Relaxed structures from a DFT study of an O dangling bond (backed by one Hf) near the interface of amorphous HfO2 on monolayer MoS2

They can include metastable forms and reference structures, such as a clean host or a free molecule. Learned potentials proposed many of the starting structures, and made any amorphous part.

A reaction's end (H10Hf46Mo16O96S32), relaxed in r2SCAN+rVV10:
200
Lattice="12.6898 0 0 0 10.9897 0 0 0 19.6023" pbc="T T T"
S 1.4 1.386 1.527
S 4.544 1.394 1.536
S 7.713 1.391 1.494
S 10.921 1.396 1.518
S 6.126 4.13 1.51
S 9.33 4.118 1.499
S 12.514 4.116 1.504
S 1.411 6.881 1.501
S 4.534 6.903 1.548
S 7.715 6.883 1.483
S 10.918 6.867 1.458
S 2.993 9.647 1.521
S 6.133 9.645 1.537
S 12.524 9.642 1.473
S 9.327 9.659 1.494
S 2.973 4.13 1.554
Mo 9.311 0.486 3.05
Mo 7.73 3.225 3.049
Mo 9.318 5.968 3.024
Mo 12.505 5.963 3.038
Mo 7.731 8.713 3.046
Mo 10.93 8.707 3.008
Mo 2.97 0.474 3.099
Mo 6.142 0.48 3.084
Mo 12.497 0.46 3.068
Mo 1.388 3.211 3.099
Mo 4.562 3.22 3.098
Mo 10.916 3.228 3.071
Mo 2.974 5.967 3.094
Mo 6.143 5.969 3.059
Mo 1.399 8.711 3.054
Mo 4.562 8.724 3.097
S 1.361 1.369 4.641
S 7.733 1.404 4.622
S 10.884 1.384 4.621
S 6.165 4.147 4.625
S 9.316 4.155 4.608
S 12.489 4.158 4.628
S 1.38 6.884 4.626
S 4.574 6.881 4.643
S 7.739 6.884 4.592
S 10.907 6.878 4.555
S 2.964 9.621 4.646
S 6.168 9.63 4.644
S 9.34 9.608 4.555
S 12.497 9.601 4.588
S 4.561 1.388 4.658
S 2.981 4.137 4.664
H 9.018 10.106 6.68
H 9.307 7.608 6.769
H 11.288 7.467 6.931
O 2.459 2.043 7.219
H 9.003 3.414 7.158
O 12.029 2.585 7.338
O 12.157 7.526 7.349
O 11.867 10.665 7.258
H 6.261 5.44 7.43
H 9.479 7.235 7.394
O 9.117 10.791 7.351
Hf 10.695 1.198 7.547
O 1.56 4.77 7.606
O 6.677 6.311 7.556
O 3.61 6.631 7.62
O 5.296 3.884 7.779
O 4.277 9.803 7.82
O 8.925 2.815 7.92
O 1.876 9.785 7.964
Hf 3.067 0.526 8.318
O 5.136 1.1 8.259
Hf 1.009 2.86 8.338
Hf 3.563 4.737 8.262
O 10.978 5.009 8.353
Hf 12.633 9.297 8.404
O 7.526 8.985 8.491
Hf 0.073 5.83 8.567
Hf 3.226 8.226 8.637
Hf 6.559 2.598 8.655
Hf 5.946 10.223 8.85
O 1.272 7.514 9.072
O 7.471 0.682 9.246
O 1.009 1.116 9.293
Hf 7.159 7.053 9.271
O 10.445 0.714 9.443
O 10.675 8.84 9.408
Hf 9.072 10.059 9.407
O 9.066 6.424 9.452
O 2.95 3.2 9.572
O 7.441 4.4 9.56
Hf 9.576 4.396 9.621
O 5.259 8.089 9.579
O 0.562 4.263 9.9
O 3.668 5.56 10.147
O 3.136 0.182 10.321
O 12.163 6.55 10.448
O 0.409 9.71 10.36
O 5.917 2.541 10.521
O 11.099 3.19 10.578
O 3.027 8.297 10.772
O 5.76 10.581 10.784
Hf 10.186 7.352 10.949
O 8.414 8.543 10.854
O 8.535 2.656 11.012
O 6.463 6.228 11.098
Hf 1.136 0.523 11.19
Hf 0.848 7.942 11.181
Hf 10.287 1.568 11.324
Hf 4.579 6.968 11.308
O 8.851 10.935 11.314
Hf 7.079 1.07 11.426
Hf 2.906 3.998 11.434
O 10.234 5.337 11.39
Hf 6.812 4.166 11.555
Hf 12.176 4.676 11.636
Hf 4.006 10.189 11.859
O 1.487 5.44 11.963
O 1.76 2.307 12.088
O 11.614 8.27 12.135
O 12.022 0.762 12.205
O 4.849 4.267 12.272
O 5.212 8.606 12.486
O 2.041 10.247 12.491
Hf 8.239 9.305 12.766
O 6.83 2.442 13.038
O 8.171 4.685 13.029
O 9.259 7.399 12.992
O 1.484 7.89 13.04
O 4.507 0.622 13.06
O 3.732 6.56 13.151
O 7.113 10.888 13.183
O 9.787 1.697 13.303
O 12.287 3.582 13.369
O 9.935 9.839 13.527
O 12.176 6.156 13.649
O 2.761 4.029 13.679
Hf 1.767 6.078 13.992
Hf 11.163 0.361 14.145
Hf 1.305 2.599 14.141
Hf 11.042 7.946 14.067
O 6.002 5.964 14.193
Hf 8.517 3.024 14.281
Hf 5.013 7.763 14.338
Hf 4.62 4.476 14.442
Hf 8.038 6.293 14.391
O 7.172 8.327 14.395
Hf 1.586 9.459 14.387
Hf 5.877 0.894 14.451
O 12.236 9.592 14.563
O 1.69 0.546 14.67
O 3.541 9.109 14.841
O 4.77 2.513 15.132
O 9.979 6.175 15.132
Hf 11.55 4.785 15.169
O 0.919 4.569 15.323
O 12.428 1.767 15.351
O 1.356 7.539 15.384
O 7.508 1.797 15.538
O 10.168 3.277 15.463
O 7.794 4.535 15.508
O 3.416 5.826 15.479
O 5.695 10.307 15.669
O 10.165 0.543 15.818
O 9.899 8.722 15.88
O 2.247 2.601 16.109
O 11.971 6.57 16.397
O 5.232 7.808 16.366
O 7.835 6.935 16.471
O 5.272 4.51 16.601
Hf 7.074 8.902 16.59
O 1.625 9.683 16.649
Hf 1.262 0.727 16.719
Hf 3.883 9.522 16.85
Hf 11.207 2.1 17.041
Hf 4.216 2.47 17.096
Hf 10.151 7.119 17.105
O 11.815 4.102 17.16
Hf 0.806 7.741 17.246
O 8.062 10.54 17.169
O 3.326 0.538 17.298
Hf 1.208 3.995 17.292
Hf 7.184 5.077 17.325
O 12.056 0.131 17.413
Hf 3.789 5.998 17.446
Hf 10.241 10.193 17.361
Hf 7.731 1.564 17.507
O 1.605 5.935 17.847
O 3.052 7.923 17.805
O 5.784 1.58 17.917
O 11.581 8.473 17.935
O 0.526 2.224 18.014
O 7.813 3.447 18.146
O 3.232 4.01 18.051
O 5.64 9.444 18.144
O 9.731 1.287 18.199
O 9.157 5.665 18.222
O 8.917 8.509 18.244
O 5.662 6.11 18.508
H 5.835 10.311 18.53
H 9.534 4.875 18.628
H 5.823 6.93 18.991
H 8.782 8.325 19.179

A reaction's end (H10Hf46Mo16O96S32), relaxed in r2SCAN+rVV10:
200
Lattice="12.6898 0 0 0 10.9897 0 0 0 19.6023" pbc="T T T"
S 1.383 1.485 1.51
S 4.538 1.505 1.528
S 7.705 1.52 1.52
S 10.909 1.457 1.475
S 2.965 4.24 1.534
S 6.14 4.229 1.545
S 9.293 4.229 1.544
S 12.517 4.231 1.457
S 10.874 6.943 1.486
S 1.379 6.98 1.491
S 4.526 7.011 1.54
S 7.711 6.967 1.511
S 12.499 9.726 1.464
S 2.973 9.752 1.502
S 6.123 9.771 1.532
S 9.306 9.755 1.482
Mo 9.31 0.586 3.042
Mo 12.476 0.553 3.049
Mo 10.925 3.296 2.962
Mo 12.484 6.049 3.036
Mo 1.382 8.811 3.039
Mo 7.707 8.824 3.039
Mo 10.904 8.8 3.006
Mo 2.954 0.579 3.08
Mo 6.125 0.597 3.09
Mo 1.373 3.32 3.068
Mo 4.534 3.329 3.09
Mo 7.726 3.355 3.135
Mo 9.274 6.049 3.104
Mo 2.951 6.073 3.078
Mo 6.117 6.081 3.077
Mo 4.543 8.84 3.08
S 9.322 9.71 4.541
S 1.342 1.478 4.609
S 4.532 1.497 4.649
S 7.724 1.483 4.645
S 10.861 1.513 4.607
S 12.435 4.229 4.591
S 6.103 4.262 4.646
S 1.359 6.983 4.611
S 4.536 7.005 4.628
S 7.697 7.021 4.621
S 10.896 6.987 4.578
S 2.944 9.733 4.629
S 6.143 9.743 4.636
S 12.48 9.699 4.571
S 2.947 4.247 4.652
S 9.146 4.348 4.879
H 8.179 4.964 5.734
H 8.979 10.104 6.634
H 11.36 7.424 6.823
H 8.971 3.356 7.154
O 2.505 2.065 7.269
O 11.894 10.645 7.283
O 9.124 10.744 7.344
O 12.036 2.56 7.371
O 12.153 7.49 7.376
Hf 10.704 1.167 7.48
H 5.454 6.627 7.479
O 1.585 4.751 7.636
H 6.206 5.29 7.652
O 6.382 6.283 7.658
O 3.775 6.584 7.656
O 5.348 3.882 7.806
O 4.286 9.754 7.841
O 8.889 2.801 7.949
O 1.891 9.739 7.976
Hf 3.073 0.491 8.316
O 5.151 1.072 8.256
Hf 3.558 4.645 8.284
Hf 1.008 2.826 8.361
O 10.99 4.947 8.358
Hf 12.646 9.261 8.404
O 7.524 8.928 8.477
Hf 0.07 5.791 8.562
Hf 6.588 2.543 8.666
Hf 3.237 8.185 8.662
Hf 5.958 10.191 8.845
O 1.305 7.456 9.063
O 7.476 0.641 9.234
O 1.038 1.072 9.292
O 10.418 0.702 9.398
O 9.1 6.411 9.39
O 10.679 8.824 9.425
Hf 9.08 10.035 9.366
Hf 7.233 7.069 9.461
O 2.975 3.165 9.611
Hf 9.582 4.357 9.614
O 7.427 4.458 9.573
O 5.285 8.039 9.601
O 0.57 4.226 9.916
O 3.677 5.528 10.151
O 3.159 0.142 10.313
O 12.169 6.522 10.436
O 0.435 9.662 10.359
O 5.933 2.511 10.521
O 11.096 3.162 10.588
O 3.04 8.259 10.778
O 8.363 8.455 10.827
O 5.782 10.539 10.781
Hf 10.219 7.328 10.946
O 8.529 2.62 10.956
Hf 1.149 0.486 11.195
O 6.498 6.241 11.201
Hf 0.863 7.894 11.185
Hf 10.291 1.522 11.291
Hf 4.57 6.923 11.341
O 8.847 10.869 11.289
Hf 7.087 1.032 11.433
O 10.232 5.319 11.37
Hf 2.908 3.976 11.464
Hf 6.818 4.131 11.575
Hf 12.176 4.646 11.645
Hf 4.023 10.167 11.865
O 1.489 5.427 11.966
O 1.77 2.271 12.094
O 11.624 8.236 12.127
O 12.02 0.723 12.173
O 4.858 4.263 12.272
O 5.214 8.581 12.49
O 2.062 10.223 12.495
Hf 8.231 9.264 12.765
O 4.547 0.611 13.037
O 6.846 2.417 13.025
O 8.188 4.649 13.026
O 9.268 7.37 12.977
O 1.486 7.867 13.043
O 3.728 6.543 13.171
O 7.135 10.862 13.193
O 9.775 1.664 13.267
O 12.296 3.552 13.363
O 9.929 9.804 13.511
O 12.174 6.128 13.645
O 2.767 4.004 13.682
Hf 1.764 6.055 14.009
Hf 11.154 0.339 14.132
Hf 11.038 7.921 14.074
Hf 1.31 2.569 14.15
O 6.001 5.941 14.202
Hf 8.524 2.992 14.289
Hf 8.041 6.262 14.391
Hf 5.026 7.75 14.353
O 7.181 8.296 14.39
Hf 1.586 9.433 14.394
Hf 5.888 0.861 14.468
Hf 4.622 4.458 14.473
O 12.234 9.574 14.537
O 1.7 0.518 14.669
O 3.538 9.077 14.847
O 4.769 2.477 15.131
O 9.982 6.148 15.128
Hf 11.55 4.759 15.175
O 12.426 1.732 15.336
O 0.919 4.54 15.325
O 10.177 3.243 15.446
O 1.339 7.516 15.388
O 7.509 1.767 15.539
O 7.79 4.505 15.499
O 3.404 5.796 15.493
O 5.691 10.261 15.655
O 10.163 0.511 15.799
O 9.918 8.686 15.868
O 2.242 2.573 16.109
O 11.97 6.534 16.407
O 5.231 7.775 16.374
O 7.841 6.904 16.462
O 5.269 4.484 16.588
Hf 7.072 8.864 16.618
O 1.619 9.653 16.648
Hf 1.26 0.696 16.719
Hf 3.88 9.49 16.861
Hf 11.207 2.065 17.037
Hf 4.212 2.436 17.099
Hf 10.152 7.091 17.113
O 8.063 10.511 17.136
O 11.812 4.067 17.152
O 3.322 0.507 17.293
Hf 1.204 3.965 17.302
Hf 7.19 5.047 17.33
Hf 0.802 7.712 17.262
O 12.053 0.097 17.393
Hf 10.238 10.166 17.358
Hf 7.727 1.529 17.518
Hf 3.784 5.968 17.464
O 1.603 5.905 17.848
O 3.043 7.894 17.801
O 5.779 1.544 17.904
O 11.576 8.446 17.931
O 0.516 2.188 18.002
O 3.228 3.976 18.045
O 7.823 3.412 18.122
O 5.636 9.414 18.143
O 9.73 1.242 18.179
O 9.142 5.643 18.217
O 8.906 8.491 18.233
O 5.658 6.043 18.505
H 5.826 10.258 18.579
H 9.498 4.906 18.73
H 5.814 6.738 19.157
H 8.773 8.329 19.174

A reaction's end (H10Hf46Mo16O96S32), relaxed in r2SCAN+rVV10:
200
Lattice="12.6898 0 0 0 10.9897 0 0 0 19.6023" pbc="T T T"
S 2.632 4.061 1.449
S 5.832 4.074 1.444
S 1.064 6.832 1.441
S 2.657 9.589 1.447
S 1.058 1.303 1.467
S 4.239 1.327 1.456
S 7.435 1.329 1.468
S 10.601 1.337 1.529
S 9.024 4.079 1.486
S 12.156 4.074 1.456
S 4.229 6.834 1.453
S 7.431 6.84 1.467
S 10.591 6.832 1.463
S 5.838 9.589 1.49
S 9.006 9.611 1.515
S 12.175 9.591 1.462
Mo 2.655 0.418 3.026
Mo 5.83 0.426 3.029
Mo 1.049 3.144 3.005
Mo 4.236 3.16 3.003
Mo 7.422 3.166 3.01
Mo 2.647 5.903 2.995
Mo 5.83 5.914 2.999
Mo 9.004 5.919 3.027
Mo 12.182 5.913 3.012
Mo 1.077 8.656 3.005
Mo 4.239 8.673 3.008
Mo 7.407 8.66 3.036
Mo 10.607 8.656 3.023
Mo 9 0.433 3.067
Mo 12.186 0.403 3.058
Mo 10.597 3.179 3.06
S 2.616 4.055 4.528
S 5.839 4.079 4.543
S 4.239 6.845 4.537
S 1.077 1.327 4.594
S 4.241 1.342 4.58
S 10.594 1.34 4.628
S 7.398 1.353 4.6
S 8.99 4.095 4.595
S 12.193 4.101 4.585
S 1.088 6.822 4.565
S 7.404 6.825 4.575
S 10.596 6.823 4.576
S 12.198 9.543 4.574
S 2.658 9.57 4.575
S 5.818 9.58 4.592
S 9.004 9.55 4.571
H 4.273 4.622 6.25
H 3.989 5.325 6.282
H 9.015 10.133 6.691
H 11.322 7.469 6.977
O 2.55 2.094 7.215
H 9.069 3.427 7.166
O 11.975 10.704 7.242
O 12.115 2.601 7.317
O 12.205 7.555 7.357
O 9.224 10.794 7.362
Hf 10.781 1.214 7.539
H 6.382 5.422 7.527
O 1.676 4.819 7.639
O 6.76 6.317 7.602
O 3.697 6.693 7.766
O 4.375 9.861 7.831
O 9.014 2.831 7.933
O 5.433 3.903 7.927
O 1.964 9.865 7.979
Hf 3.18 0.597 8.334
O 5.259 1.133 8.287
Hf 1.087 2.904 8.324
Hf 3.676 4.757 8.354
O 11.097 5.032 8.352
Hf 0.031 9.337 8.402
O 7.635 9 8.49
Hf 0.18 5.874 8.587
Hf 6.707 2.606 8.708
Hf 3.301 8.323 8.678
Hf 6.048 10.239 8.875
O 1.339 7.594 9.072
O 7.587 0.677 9.278
O 1.116 1.18 9.309
Hf 7.284 7.075 9.298
O 10.544 0.734 9.441
O 9.195 6.461 9.44
O 10.787 8.865 9.42
Hf 9.176 10.074 9.418
O 3.044 3.214 9.612
O 7.579 4.431 9.601
Hf 9.702 4.427 9.626
O 5.378 8.154 9.61
O 0.638 4.294 9.892
O 3.798 5.55 10.246
O 3.24 0.209 10.337
O 0.492 9.772 10.358
O 12.291 6.578 10.485
O 6.045 2.554 10.565
O 11.205 3.208 10.594
O 3.119 8.332 10.784
O 5.858 10.614 10.809
O 8.518 8.553 10.864
O 8.645 2.658 11.025
Hf 10.3 7.372 10.957
O 6.568 6.25 11.122
Hf 1.244 0.563 11.193
Hf 0.935 8.017 11.192
Hf 10.399 1.581 11.329
Hf 4.695 7.028 11.309
O 8.971 10.939 11.335
O 10.348 5.361 11.39
Hf 7.201 1.077 11.457
Hf 3.066 3.99 11.499
Hf 6.94 4.181 11.587
Hf 12.298 4.69 11.651
Hf 4.111 10.232 11.889
O 1.607 5.386 12.002
O 1.883 2.314 12.125
O 11.717 8.312 12.147
O 12.133 0.785 12.217
O 4.997 4.227 12.343
O 5.304 8.643 12.519
O 2.129 10.254 12.492
Hf 8.355 9.313 12.781
O 9.376 7.411 13.004
O 1.594 7.892 13.04
O 4.608 0.661 13.089
O 6.966 2.442 13.072
O 8.303 4.694 13.053
O 3.85 6.565 13.141
O 7.218 10.887 13.202
O 9.899 1.71 13.314
O 12.396 3.59 13.389
O 10.044 9.852 13.55
O 12.284 6.169 13.648
O 2.895 4.027 13.726
Hf 1.894 6.086 13.998
Hf 11.277 0.376 14.149
Hf 11.157 7.957 14.081
Hf 1.42 2.609 14.163
O 6.123 5.974 14.212
Hf 8.638 3.033 14.307
Hf 8.154 6.306 14.409
Hf 5.114 7.759 14.352
O 7.284 8.336 14.406
Hf 1.695 9.467 14.394
Hf 5.997 0.911 14.471
Hf 4.752 4.477 14.478
O 12.349 9.605 14.575
O 1.806 0.554 14.685
O 3.651 9.122 14.849
O 10.094 6.181 15.146
O 4.894 2.517 15.174
Hf 11.67 4.797 15.173
O 1.04 4.585 15.335
O 12.544 1.772 15.368
O 1.47 7.55 15.386
O 10.289 3.288 15.482
O 7.905 4.546 15.529
O 3.551 5.867 15.483
O 7.625 1.807 15.566
O 5.807 10.324 15.68
O 10.284 0.553 15.826
O 10.021 8.725 15.886
O 2.36 2.608 16.131
O 12.09 6.582 16.396
O 5.347 7.826 16.376
O 7.952 6.952 16.488
O 5.385 4.527 16.625
Hf 7.186 8.918 16.588
Hf 1.37 0.734 16.733
O 1.732 9.693 16.656
Hf 3.994 9.535 16.855
Hf 11.32 2.116 17.051
Hf 4.324 2.469 17.126
Hf 10.273 7.122 17.116
O 11.932 4.118 17.169
O 8.18 10.548 17.184
O 3.431 0.544 17.32
Hf 1.323 4.007 17.304
Hf 7.291 5.095 17.342
Hf 0.923 7.752 17.252
O 12.166 0.144 17.438
Hf 10.358 10.2 17.357
Hf 7.834 1.572 17.533
Hf 3.901 6.016 17.461
O 3.165 7.942 17.812
O 5.886 1.567 17.947
O 1.725 5.948 17.857
O 11.707 8.476 17.939
O 0.638 2.24 18.028
O 3.349 4.024 18.063
O 5.76 9.468 18.14
O 9.834 1.316 18.201
O 7.886 3.457 18.171
O 9.275 5.656 18.221
O 9.062 8.518 18.253
O 5.768 6.149 18.516
H 5.947 10.348 18.504
H 9.657 4.863 18.614
H 5.935 6.985 18.968
H 8.941 8.386 19.198

A reaction's end (H10Hf46Mo16O96S32), relaxed in r2SCAN+rVV10:
200
Lattice="12.6898 0 0 0 10.9897 0 0 0 19.6023" pbc="T T T"
S 1.007 1.14 1.508
S 4.186 1.161 1.515
S 7.371 1.167 1.525
S 2.587 3.897 1.496
S 5.764 3.91 1.502
S 8.957 3.924 1.533
S 12.102 3.916 1.497
S 1.011 6.666 1.498
S 4.168 6.655 1.508
S 7.372 6.675 1.533
S 10.533 6.677 1.52
S 2.602 9.415 1.504
S 5.775 9.41 1.546
S 12.118 9.422 1.518
S 10.537 1.171 1.573
S 8.94 9.438 1.583
Mo 1.005 2.987 3.039
Mo 2.598 0.248 3.075
Mo 12.132 0.243 3.099
Mo 5.772 0.254 3.085
Mo 8.939 0.273 3.12
Mo 4.172 3.001 3.072
Mo 7.352 3.008 3.064
Mo 10.539 3.022 3.095
Mo 2.594 5.725 3.06
Mo 5.765 5.741 3.063
Mo 8.95 5.756 3.084
Mo 12.124 5.751 3.06
Mo 1.021 8.491 3.062
Mo 4.181 8.489 3.065
Mo 7.344 8.493 3.101
Mo 10.549 8.495 3.085
S 1.024 1.171 4.633
S 4.181 1.167 4.633
S 2.587 3.906 4.619
S 5.75 3.922 4.627
S 8.932 3.93 4.643
S 12.143 3.939 4.62
S 4.177 6.642 4.614
S 1.028 6.655 4.618
S 7.348 6.654 4.632
S 10.545 6.66 4.634
S 2.603 9.398 4.63
S 8.943 9.392 4.633
S 12.143 9.392 4.627
S 7.336 1.194 4.654
S 10.546 1.191 4.663
S 5.753 9.406 4.652
H 3.935 4.692 6.121
H 9.006 10.15 6.685
H 11.364 7.495 6.973
O 2.528 2.066 7.167
H 9.078 3.42 7.161
O 12.146 2.613 7.339
H 5.828 6.786 7.286
O 12.054 10.714 7.273
O 12.232 7.563 7.391
O 9.278 10.783 7.36
Hf 10.836 1.205 7.507
O 1.643 4.853 7.591
O 3.802 6.794 7.621
H 6.13 4.862 7.721
O 6.599 6.358 7.695
O 5.6 4.005 7.851
O 4.413 9.885 7.851
O 9.04 2.853 7.952
Hf 3.661 4.846 8.05
O 2.019 9.864 8.014
Hf 3.209 0.611 8.317
O 5.311 1.198 8.264
Hf 1.138 2.913 8.306
O 11.156 5.008 8.394
Hf 0.091 9.342 8.436
O 7.644 9.049 8.481
Hf 0.199 5.9 8.579
Hf 6.815 2.576 8.737
Hf 3.359 8.324 8.715
Hf 6.076 10.288 8.88
O 1.403 7.581 9.073
O 7.636 0.716 9.259
O 1.188 1.205 9.313
O 10.575 0.758 9.423
O 3.152 3.296 9.43
O 9.213 6.481 9.409
Hf 7.324 7.162 9.375
O 10.813 8.895 9.43
Hf 9.212 10.104 9.404
Hf 9.713 4.439 9.643
O 7.585 4.475 9.588
O 5.396 8.18 9.629
O 0.825 4.314 9.981
O 3.716 5.708 10.069
O 3.304 0.221 10.314
O 12.275 6.601 10.442
O 0.559 9.759 10.384
O 6.078 2.582 10.556
O 11.267 3.252 10.583
O 3.154 8.348 10.838
O 8.515 8.574 10.836
O 5.938 10.654 10.817
O 8.688 2.692 10.959
Hf 10.321 7.407 10.952
O 6.621 6.322 11.137
Hf 1.295 0.578 11.201
Hf 0.981 7.966 11.208
Hf 10.448 1.615 11.298
Hf 2.912 4.126 11.268
Hf 4.687 6.945 11.346
O 8.997 10.97 11.318
O 10.354 5.392 11.394
Hf 7.242 1.131 11.483
Hf 6.909 4.247 11.565
Hf 12.305 4.75 11.654
O 1.587 5.631 11.948
Hf 4.163 10.224 11.859
O 1.886 2.393 12.047
O 11.737 8.325 12.127
O 12.168 0.823 12.195
O 4.924 4.482 12.163
O 5.372 8.651 12.477
O 2.213 10.342 12.514
Hf 8.369 9.369 12.771
O 6.949 2.541 13.037
O 8.292 4.76 13.021
O 9.389 7.47 12.985
O 4.678 0.665 13.055
O 1.584 7.997 13.069
O 3.848 6.673 13.215
O 7.293 10.98 13.234
O 9.913 1.777 13.27
O 12.428 3.661 13.362
O 10.069 9.906 13.52
O 2.863 4.142 13.607
O 12.292 6.231 13.651
Hf 1.883 6.171 14.005
Hf 11.297 0.446 14.134
Hf 1.452 2.691 14.12
Hf 11.171 8.029 14.073
O 6.124 6.05 14.188
Hf 8.652 3.108 14.278
Hf 5.167 7.876 14.346
Hf 4.706 4.588 14.411
Hf 8.166 6.367 14.393
O 7.321 8.406 14.405
Hf 1.72 9.555 14.4
Hf 6 0.975 14.47
O 12.365 9.683 14.555
O 1.833 0.642 14.662
O 3.671 9.189 14.847
O 4.888 2.616 15.092
O 10.106 6.258 15.134
Hf 11.678 4.871 15.179
O 12.563 1.85 15.332
O 1.043 4.651 15.316
O 10.304 3.356 15.448
O 1.48 7.627 15.399
O 7.641 1.886 15.53
O 7.932 4.617 15.506
O 3.503 5.86 15.507
O 5.826 10.362 15.648
O 10.294 0.627 15.797
O 10.045 8.795 15.868
O 2.387 2.703 16.089
O 12.097 6.645 16.408
O 5.361 7.884 16.381
O 7.967 7.018 16.477
O 5.397 4.595 16.583
Hf 7.203 8.982 16.609
O 1.751 9.775 16.65
Hf 1.401 0.821 16.709
Hf 4.01 9.607 16.855
Hf 11.345 2.182 17.029
Hf 4.349 2.578 17.071
Hf 10.278 7.197 17.113
O 11.948 4.18 17.157
O 8.199 10.626 17.151
O 3.46 0.63 17.269
Hf 1.346 4.084 17.286
Hf 7.301 5.158 17.323
Hf 0.935 7.826 17.26
Hf 10.378 10.275 17.333
O 12.186 0.22 17.401
Hf 7.857 1.648 17.496
Hf 3.912 6.082 17.464
O 3.174 8.012 17.804
O 5.902 1.642 17.871
O 1.732 6.02 17.858
O 11.711 8.557 17.928
O 0.671 2.311 17.999
O 7.899 3.523 18.148
O 3.364 4.093 18.054
O 5.771 9.574 18.134
O 9.857 1.39 18.172
O 9.282 5.721 18.206
O 9.062 8.603 18.233
O 5.778 6.167 18.513
H 5.949 10.461 18.487
H 9.657 4.942 18.633
H 5.954 6.914 19.098
H 8.946 8.55 19.19
